Crystal	Space group	Case	Functional	γ_surf [J/m^2]
orthorhombic BaNa2Si4	Ima2, no. 46	(010) facet	DFT (r2SCAN)	0.4
C6O2N4F6	P21/c	(001) surface	r2SCAN+rVV10	0.2